formula  space group  case  method  result
K2Sr2BiAs  P4mm  element: Sr  PET-OMAD, harmonic (on a structure that the potential relaxed and DFT didn't)  minimum optical mode frequency at Γ from a machine-learning force field (MLFF, imaginary modes negative) 19 cm-1; maximum phonon frequency at Γ from a machine-learned interatomic potential (no NAC) 145 cm-1; phonon ω_min over cell-doubling q (ML potential, < 0 if imaginary) -38 cm-1; most negative phonon frequency (MLIP, 0 if no imaginary modes) -38 cm-1; highest phonon wavenumber calculated with a machine-learning force field 162 cm-1
PbMgSe2  Pmn21  -  PET-MAD, harmonic (on a structure that the potential relaxed and DFT didn't)  minimum optical mode frequency at Γ from a machine-learning force field (MLFF, imaginary modes negative) 43 cm-1; maximum phonon frequency at Γ from a machine-learned interatomic potential (no NAC) 223 cm-1; phonon ω_min over cell-doubling q (ML potential, < 0 if imaginary) 32 cm-1; most negative phonon frequency (MLIP, 0 if no imaginary modes) 0 cm-1; highest phonon wavenumber calculated with a machine-learning force field 286 cm-1; first moment of the normalised phonon DOS from a machine-learned potential 121 cm-1
CaLiSb  P4/nmm  -  a learned potential, harmonic, on a structure that the potential relaxed and DFT didn't  minimum optical mode frequency at Γ from a machine-learning force field (MLFF, imaginary modes negative) 81 cm-1; maximum phonon frequency at Γ from a machine-learned interatomic potential (no NAC) 374 cm-1; phonon ω_min over cell-doubling q (ML potential, < 0 if imaginary) 51 cm-1; most negative phonon frequency (MLIP, 0 if no imaginary modes) 0 cm-1; highest phonon wavenumber calculated with a machine-learning force field 380 cm-1; first moment of the normalised phonon DOS from a machine-learned potential 192 cm-1
Li2CaMg3  P6/mmm  element: Ca  PET-MAD, harmonic (on a structure that the potential relaxed and DFT didn't)  minimum optical mode frequency at Γ from a machine-learning force field (MLFF, imaginary modes negative) 62 cm-1; maximum phonon frequency at Γ from a machine-learned interatomic potential (no NAC) 367 cm-1; phonon ω_min over cell-doubling q (ML potential, < 0 if imaginary) 48 cm-1; most negative phonon frequency (MLIP, 0 if no imaginary modes) 0 cm-1; highest phonon wavenumber calculated with a machine-learning force field 391 cm-1; first moment of the normalised phonon DOS from a machine-learned potential 191 cm-1
SbTeO3F  P21  -  a learned potential, harmonic, on a structure that the potential relaxed and DFT didn't  minimum optical mode frequency at Γ from a machine-learning force field (MLFF, imaginary modes negative) 66 cm-1; maximum phonon frequency at Γ from a machine-learned interatomic potential (no NAC) 809 cm-1; phonon ω_min over cell-doubling q (ML potential, < 0 if imaginary) 36 cm-1; most negative phonon frequency (MLIP, 0 if no imaginary modes) 0 cm-1; highest phonon wavenumber calculated with a machine-learning force field 860 cm-1; first moment of the normalised phonon DOS from a machine-learned potential 312 cm-1
Na2LiAlF6  R-3  -  a learned potential, harmonic, on a structure that the potential relaxed and DFT didn't  minimum optical mode frequency at Γ from a machine-learning force field (MLFF, imaginary modes negative) -29 cm-1; maximum phonon frequency at Γ from a machine-learned interatomic potential (no NAC) 616 cm-1; phonon ω_min over cell-doubling q (ML potential, < 0 if imaginary) 31 cm-1; most negative phonon frequency (MLIP, 0 if no imaginary modes) -29 cm-1; highest phonon wavenumber calculated with a machine-learning force field 708 cm-1
TcMo₂B₂  P4/mbm  -  a learned potential, harmonic, on a structure that the potential relaxed and DFT didn't  minimum optical mode frequency at Γ from a machine-learning force field (MLFF, imaginary modes negative) 145 cm-1; maximum phonon frequency at Γ from a machine-learned interatomic potential (no NAC) 596 cm-1; phonon ω_min over cell-doubling q (ML potential, < 0 if imaginary) -34 cm-1; most negative phonon frequency (MLIP, 0 if no imaginary modes) -34 cm-1; highest phonon wavenumber calculated with a machine-learning force field 615 cm-1
Mg₂NF  R-3m  -  PET-MAD, harmonic (on a structure that the potential relaxed and DFT didn't)  minimum optical mode frequency at Γ from a machine-learning force field (MLFF, imaginary modes negative) 62 cm-1; maximum phonon frequency at Γ from a machine-learned interatomic potential (no NAC) 567 cm-1; phonon ω_min over cell-doubling q (ML potential, < 0 if imaginary) 61 cm-1; most negative phonon frequency (MLIP, 0 if no imaginary modes) 0 cm-1; highest phonon wavenumber calculated with a machine-learning force field 728 cm-1; first moment of the normalised phonon DOS from a machine-learned potential 339 cm-1
Pb₂AuPd  P-3m1  -  PET-OMAD, harmonic, on a structure that the potential relaxed and DFT didn't  minimum optical mode frequency at Γ from a machine-learning force field (MLFF, imaginary modes negative) 67 cm-1; maximum phonon frequency at Γ from a machine-learned interatomic potential (no NAC) 167 cm-1; phonon ω_min over cell-doubling q (ML potential, < 0 if imaginary) 30 cm-1; most negative phonon frequency (MLIP, 0 if no imaginary modes) 0 cm-1; highest phonon wavenumber calculated with a machine-learning force field 172 cm-1; first moment of the normalised phonon DOS from a machine-learned potential 82 cm-1
K3NaS2O8  P-3m1  -  a learned potential, harmonic, on a structure that the potential relaxed and DFT didn't  minimum optical mode frequency at Γ from a machine-learning force field (MLFF, imaginary modes negative) 53 cm-1; maximum phonon frequency at Γ from a machine-learned interatomic potential (no NAC) 1235 cm-1; phonon ω_min over cell-doubling q (ML potential, < 0 if imaginary) -13 cm-1; highest phonon wavenumber calculated with a machine-learning force field 1272 cm-1
BiLuS₃  R3c  -  PET-MAD, harmonic (on a structure that the potential relaxed and DFT didn't)  minimum optical mode frequency at Γ from a machine-learning force field (MLFF, imaginary modes negative) 43 cm-1; maximum phonon frequency at Γ from a machine-learned interatomic potential (no NAC) 333 cm-1; phonon ω_min over cell-doubling q (ML potential, < 0 if imaginary) 33 cm-1; most negative phonon frequency (MLIP, 0 if no imaginary modes) 0 cm-1; highest phonon wavenumber calculated with a machine-learning force field 334 cm-1; first moment of the normalised phonon DOS from a machine-learned potential 157 cm-1
CuScAs₂  P4/nmm  -  a learned potential, harmonic, on a structure that the potential relaxed and DFT didn't  minimum optical mode frequency at Γ from a machine-learning force field (MLFF, imaginary modes negative) 83 cm-1; maximum phonon frequency at Γ from a machine-learned interatomic potential (no NAC) 238 cm-1; phonon ω_min over cell-doubling q (ML potential, < 0 if imaginary) 41 cm-1; most negative phonon frequency (MLIP, 0 if no imaginary modes) 0 cm-1; highest phonon wavenumber calculated with a machine-learning force field 248 cm-1; first moment of the normalised phonon DOS from a machine-learned potential 165 cm-1
MoGeSi  P4/nmm  element: Ge  a learned potential, harmonic, on a structure that the potential relaxed and DFT didn't  minimum optical mode frequency at Γ from a machine-learning force field (MLFF, imaginary modes negative) 140 cm-1; maximum phonon frequency at Γ from a machine-learned interatomic potential (no NAC) 490 cm-1; phonon ω_min over cell-doubling q (ML potential, < 0 if imaginary) 88 cm-1; most negative phonon frequency (MLIP, 0 if no imaginary modes) 0 cm-1; highest phonon wavenumber calculated with a machine-learning force field 548 cm-1; first moment of the normalised phonon DOS from a machine-learned potential 261 cm-1
Hg₆K₂Te₃S₄  P-42₁m  element: K  a learned potential, harmonic, on a structure that the potential relaxed and DFT didn't  minimum optical mode frequency at Γ from a machine-learning force field (MLFF, imaginary modes negative) -7 cm-1; maximum phonon frequency at Γ from a machine-learned interatomic potential (no NAC) 279 cm-1; phonon ω_min over cell-doubling q (ML potential, < 0 if imaginary) 4 cm-1; most negative phonon frequency (MLIP, 0 if no imaginary modes) -7 cm-1; highest phonon wavenumber calculated with a machine-learning force field 282 cm-1
V₂ScB₄C  R-3m  -  PET-MAD, harmonic (on a structure that the potential relaxed and DFT didn't)  minimum optical mode frequency at Γ from a machine-learning force field (MLFF, imaginary modes negative) 198 cm-1; maximum phonon frequency at Γ from a machine-learned interatomic potential (no NAC) 815 cm-1; phonon ω_min over cell-doubling q (ML potential, < 0 if imaginary) 110 cm-1; most negative phonon frequency (MLIP, 0 if no imaginary modes) 0 cm-1; highest phonon wavenumber calculated with a machine-learning force field 817 cm-1; first moment of the normalised phonon DOS from a machine-learned potential 470 cm-1
IrZn  P-6m2  element: Zn  PET-OMAD, harmonic (on a structure that the potential relaxed and DFT didn't)  minimum optical mode frequency at Γ from a machine-learning force field (MLFF, imaginary modes negative) 123 cm-1; maximum phonon frequency at Γ from a machine-learned interatomic potential (no NAC) 257 cm-1; phonon ω_min over cell-doubling q (ML potential, < 0 if imaginary) 64 cm-1; most negative phonon frequency (MLIP, 0 if no imaginary modes) 0 cm-1; highest phonon wavenumber calculated with a machine-learning force field 257 cm-1; first moment of the normalised phonon DOS from a machine-learned potential 148 cm-1
NbTaN₂Cl₂  Pmmn  -  PET-MAD, harmonic (on a structure that the potential relaxed and DFT didn't)  minimum optical mode frequency at Γ from a machine-learning force field (MLFF, imaginary modes negative) 17 cm-1; maximum phonon frequency at Γ from a machine-learned interatomic potential (no NAC) 627 cm-1; phonon ω_min over cell-doubling q (ML potential, < 0 if imaginary) -219 cm-1; most negative phonon frequency (MLIP, 0 if no imaginary modes) -219 cm-1; highest phonon wavenumber calculated with a machine-learning force field 657 cm-1
ZrTi2O6  P42/mnm  -  a learned potential, harmonic, on a structure that the potential relaxed and DFT didn't  minimum optical mode frequency at Γ from a machine-learning force field (MLFF, imaginary modes negative) -70 cm-1; maximum phonon frequency at Γ from a machine-learned interatomic potential (no NAC) 820 cm-1; phonon ω_min over cell-doubling q (ML potential, < 0 if imaginary) -83 cm-1; most negative phonon frequency (MLIP, 0 if no imaginary modes) -83 cm-1; highest phonon wavenumber calculated with a machine-learning force field 865 cm-1
AuCuTe  F-43m  element: Te  a learned potential, harmonic, on a structure that the potential relaxed and DFT didn't  minimum optical mode frequency at Γ from a machine-learning force field (MLFF, imaginary modes negative) 69 cm-1; maximum phonon frequency at Γ from a machine-learned interatomic potential (no NAC) 152 cm-1; phonon ω_min over cell-doubling q (ML potential, < 0 if imaginary) -21 cm-1; most negative phonon frequency (MLIP, 0 if no imaginary modes) -21 cm-1; highest phonon wavenumber calculated with a machine-learning force field 176 cm-1
pyrochlore Ti₂Y₂O₇  -  -  a learned potential, harmonic, on a structure that the potential relaxed and DFT didn't  minimum optical mode frequency at Γ from a machine-learning force field (MLFF, imaginary modes negative) -24 cm-1; maximum phonon frequency at Γ from a machine-learned interatomic potential (no NAC) 804 cm-1; phonon ω_min over cell-doubling q (ML potential, < 0 if imaginary) -21 cm-1; most negative phonon frequency (MLIP, 0 if no imaginary modes) -24 cm-1; highest phonon wavenumber calculated with a machine-learning force field 837 cm-1
BiB3S6  Cc  -  a learned potential, harmonic, on a structure that the potential relaxed and DFT didn't  minimum optical mode frequency at Γ from a machine-learning force field (MLFF, imaginary modes negative) 25 cm-1; maximum phonon frequency at Γ from a machine-learned interatomic potential (no NAC) 985 cm-1; phonon ω_min over cell-doubling q (ML potential, < 0 if imaginary) 14 cm-1; most negative phonon frequency (MLIP, 0 if no imaginary modes) 0 cm-1; highest phonon wavenumber calculated with a machine-learning force field 995 cm-1; first moment of the normalised phonon DOS from a machine-learned potential 365 cm-1
TaH  I-4m2  element: H  PET-OMat, harmonic (on a structure that the potential relaxed and DFT didn't)  minimum optical mode frequency at Γ from a machine-learning force field (MLFF, imaginary modes negative) 1126 cm-1; maximum phonon frequency at Γ from a machine-learned interatomic potential (no NAC) 1352 cm-1; phonon ω_min over cell-doubling q (ML potential, < 0 if imaginary) 102 cm-1; most negative phonon frequency (MLIP, 0 if no imaginary modes) 0 cm-1; highest phonon wavenumber calculated with a machine-learning force field 1436 cm-1; first moment of the normalised phonon DOS from a machine-learned potential 721 cm-1
GaPtSr₂Ge₂  P-6m2  -  a learned potential, harmonic, on a structure that the potential relaxed and DFT didn't  minimum optical mode frequency at Γ from a machine-learning force field (MLFF, imaginary modes negative) -78 cm-1; maximum phonon frequency at Γ from a machine-learned interatomic potential (no NAC) 266 cm-1; phonon ω_min over cell-doubling q (ML potential, < 0 if imaginary) -71 cm-1; most negative phonon frequency (MLIP, 0 if no imaginary modes) -78 cm-1; highest phonon wavenumber calculated with a machine-learning force field 266 cm-1
PdLiH₂  P4/mmm  -  a learned potential, harmonic, on a structure that the potential relaxed and DFT didn't  minimum optical mode frequency at Γ from a machine-learning force field (MLFF, imaginary modes negative) 201 cm-1; maximum phonon frequency at Γ from a machine-learned interatomic potential (no NAC) 1193 cm-1; phonon ω_min over cell-doubling q (ML potential, < 0 if imaginary) -496 cm-1; most negative phonon frequency (MLIP, 0 if no imaginary modes) -496 cm-1; highest phonon wavenumber calculated with a machine-learning force field 1193 cm-1